Computed values

Within PBEsol on rescaled r2SCAN geometries, the C interstitial in NiAl (nickel monoaluminide) (Pm-3m) (CH4/H2 atmosphere at 1 bar per gas, in the absence of compound formation) (remark: not checked against measurements) is found to have a log₁₀ solubility of C (C/host atomic ratio) at 100 °C of -47.5, a log₁₀ solubility of C (C/host atomic ratio) at 400 °C of -23.8 and a log₁₀ solubility of C (C/host atomic ratio) at 800 °C of -12.6.

the surface reaction HF(ads) → F(ads) + H(ads) on Si-terminated C49-phase TiSi2(021) (a < c < b setting) was studied in r2SCAN+rVV10//rev-vdW-DF2 (remark: the same calculation in rev-vdW-DF2 missed its lab check), where its transition-state energy relative to the adsorbed reactant equals 0.03 eV and its ETS relative to the gas-phase reactant equals -0.23 eV.

Within r2SCAN+rVV10//rev-vdW-DF2, the reaction Ru(CH2CHCHCH2)(PhEt)* → Ru(CH2CHCHCH)(PhEt)* + H* on Ru(0001) precovered with 3.8 NH per nm² (1.59 nm² cell, PhEt: ethylbenzene) (remark: the same calculation in rev-vdW-DF2 missed its lab check on clean surfaces' barriers) is found to have a transition-state energy relative to the adsorbed reactant of 0.34 eV, an ETS relative to the gas-phase reactant of -2.17 eV and a change in transition-state energy from the clean surface, with both energies relative to the gas of 1.31 eV.

Within r2SCAN, the complex formed by the H interstitial and F replacing O in monoclinic hafnium(IV) oxide (charge 0, at a 3-fold site of O, C1 symmetry, local vibrational mode: the 3rd highest of 3) is found to have a kinetic energy distribution (KED) fraction for the H atom in the defect of 0.82, a squared amplitude of the normalised mass-weighted eigenvector on one O atom at a distance of 2.19 Å from the defect H of 0.07 and a squared amplitude of the normalised mass-weighted eigenvector on one O atom at a distance of 2.25 Å from the defect H of 0.06.

antipolar orthorhombic (Pbca) ZrO2 with Y on 6.25% of the cation sites and compensating vacancies on 1.56% of the O sites (clamped to the polar phase's (001) plane at +3% biaxial strain, in its own lowest orientation, one quasi-random Zr30Y2O63 cell) was studied in PBEsol (remark: not checked against measurements), where its calculated band gap (counting any defect levels) equals 3.43 eV.

Within r2SCAN+rVV10, a Mo atom (in ClMoO2; bonded to 2 O and Cl, and to O of the surface) of the adsorbed product of the step O-H* + MoO2Cl2 → O-MoO2Cl* + HCl on hydroxylated rutile SnO2(110), with 4.7 terminal OH and 4.7 bridging OH per nm² (0.78 nm⁻² coverage) (remark: the product may have lower forms) is found to have a shortest Mo–O bond of 1.68 Å, a maximum Mo–O bond length of 1.72 Å, a bond length d(Mo-Cl) of 2.29 Å, a Mo–O bond length to the surface of 1.81 Å and a vertical position with respect to the top non-H surface atom prior to adsorption of 1.6 Å.

A Zn atom (bonded to 3 O; to 4 O without the defect; 1.90 Å from the defect) at an O vacancy holding one H (charge -1; as H on metal; the missing O was bonded to 1 Ga and 2 Zn; nearest metals In at 1.6 Å, In at 1.8 Å, Zn at 1.9 Å, Zn at 3.5 Å and In at 3.6 Å) in amorphous In-Ga-Zn oxide (In:Ga:Zn = 5:1:3) was studied in r2SCAN (remark: not checked against measurements; a learned potential made the glass; it may ionize in a larger cell; metals trap two of the electrons, and in HSE06 such forms are almost never as stable as charge +1; without the cell's charged background, about 0.2 eV higher per unit of positive charge; with the core hole its sign may differ), where its Zn 1s binding energy shift without final-state effects, relative to the Zn average in the defect-free film equals 0.46 eV and its initial-state Zn 1s core-level binding energy shift relative to the same atom in the defect-free structure equals 0.77 eV.

An O atom (bonded to 1 In and 3 Zn at 1.88 to 2.38 Å) in amorphous In-Ga-Zn oxide (In:Ga:Zn = 1:1:2) (defect-free, quenched sample 6) was studied in r2SCAN (remark: such values missed their lab check; a learned potential made the glass), where its C_Q (e²qQ/h) of ¹⁷O equals 1.11 MHz and its quadrupole asymmetry parameter η equals 0.26.

Within DD-PBE0 on HSE06 geometries, the complex formed by a native O interstitial and Ti replacing In in bixbyite diindium trioxide (charge 0, spin 1/2, on the In site with 6 O at a mean 2.19 Å, about C1 symmetry, nucleus: In with 6 O at 2.12 to 2.27 Å, 2.64 Å from the atom with the most spin) (remark: this charge is never the stable one) is found to have a Voronoi spin population of the atom of 0.002 electrons.

Within ωB97M-V//ωB97X-D3(BJ), SbOBr3⁻(g) → SbBr3(g) + O⁻(g) (remark: not checked against measurements) is found to have a ΔE_diss(0 K) of 4.00 eV.

Within ωB97M-V/SMD//B3LYP-D4 with no outer waters, the aqueous conversion of [Zr(C2F3O2)(OH)3(H2O)2] (distorted octahedral, singlet, ligand bound by 1 carboxyl O) to [Zr(C2F3O2)(OH)3(H2O)3] (pentagonal bipyramidal, singlet, ligand bound by 1 carboxyl O) (balanced by liquid water; ligand, in any protonation state: trifluoroacetate) (remark: not checked against measurements) is found to have a standard Gibbs energy difference (products − reactants) at 25 °C of 37.7 kJ/mol.

A Cl atom (in Cl3Si; bonded to Si; one of 2 alike) of reacted SiCl4 (split into Cl3Si (on N and Si) and Cl (on Si)) on bare β-Si3N4(0001) (coverage 0.67 per nm²) was studied in PBEsol ΔSCF on r2SCAN+rVV10 geometries (remark: not checked against measurements; the surface is metastable, as it has a lower form; other products may be lower), where its ΔEB(Cl 2p3/2) relative to Si-bonded Cl in SiCl4 gas equals -1.08 eV.

the formation of [NH2]⁻ and rearranged [NH2CH2CH2]⁺ from H2NCH2CH2NH2(g) by an electron-impact ion-pair process (parent molecule: ethylenediamine) was studied in PBE0-D3(BJ)//ωB97X-D3(BJ) (remark: not checked against measurements), where its Eth (thermochemical, 0 K) equals 8.29 eV.

the aqueous reaction SiF3-N(SiH3)2 + H3PO4 + H3O⁺ (Si–N cleavage, silicon nitride cluster model) (extra explicit H2O: 3, etchant: 1 mol/L, preassociated, mechanism: associative) was studied in ωB97M-V/C-PCM//B3LYP-D4 (remark: this method missed its lab check; ωB97M-V's Si-N barriers are far below those from measured etch rates), where its Gibbs energy of activation at 25 °C taken as the largest increase from the reactants or any preceding minimum equals 41.7 kJ/mol and its lg(k/s⁻¹) per bond from Eyring theory at 25 °C and c(preassociated etchant) = 1 mol/L equals 5.5.

chain-C6 adsorbed on Ni/Si-terminated NiSi(111) (chain-C6: a chain of bare carbon atoms) was studied in rev-vdW-DF2 (remark: this method missed its lab check; the surface itself rearranges), where its formation energy ΔEf with respect to gaseous CH4 and H2 equals 11.29 eV.

the gas-phase reaction Zn(C2H5)(acac) → Zn(C2H5)(CH3) + CH3C(O)CHCO (acac: acetylacetonate) was studied in RPBE//PBE0-D3(BJ) (remark: the same calculation in ωB97M-V missed its lab check on main-group barriers; a bond opens before this saddle, over an unknown barrier), where its transition-state enthalpy relative to reactants at 298 K, one step equals 208.9 kJ/mol.